Computed values

r2SCAN+rVV10 run on trigonal Mn2ZrLiSe6 [P-3m1, #164] finished: a-axis lattice constant = 3.690 Å, unit-cell edge length c = 18.18 Å
r2SCAN run on triclinic AlGa3N2As2 [P1, #1] finished: a-axis lattice constant = 3.616 Å, unit-cell edge length b = 6.197 Å, unit-cell edge length c = 6.955 Å, ρ = 5.231 g/cc, mean distance to the closest neighbouring atom = 2.078 Å, average nearest-neighbor distance for aluminum atoms = 1.866 Å